First-principles data

Sr$_{2}$Pb$_{2}$As$_{3}$Cl$_{3}$ [Cm, #8] by PBE => ΔE$_{f}$ -1.07 eV per atom
TiTaSi$_{4}$ [P2/c, #13] by r2SCAN (remark: doubtful: it includes the strain energy of another functional's geometry) => ΔE$_{f}$ -0.48 eV per atom
tetragonal AlTiBi2O6 [#107] by PBEsol => ΔE$_{f}$ -2.14 eV per atom
InSbSeTe$_{2}$ [R3m, #160] by rVV10+SOC (remark: doubtful: it includes the strain energy of another functional's geometry) => ΔE$_{f}$ -0.21 eV per atom
GeSb$_{2}$Se$_{4}$ [R3m, #160] by SevenNet-l3i5 (machine-learned potential) (remark: doubtful: it includes the strain energy of another functional's geometry) => ΔE$_{f}$ -0.24 eV per atom
CdBrCl [Cm] by PBEsol+D3(BJ) (remark: doubtful: it includes the strain energy of another functional's geometry) => ΔE$_{f}$ -1.14 eV per atom
HfTiGe2O8 [I-4m2] by MACE-MPA-0 (machine-learned potential) => ΔE$_{f}$ -2.53 eV per atom
TiNbRu$_{4}$Al$_{2}$ [R-3m, #166] by PBE (remark: doubtful: it includes the strain energy of another functional's geometry) => ΔE$_{f}$ -0.70 eV per atom